Simulation summary

crystal  case  functional  remark  substrate work function before coating [eV]
pristine Al(111)  ordered monolayer of the carboxylic acid C12H24O3 (R-COOH → RCOO* + ½ H2, R = 11-hydroxyundecyl), 4.15 molecules/nm², 2 per cell  rev-vdW-DF2  not checked against measurements  4.23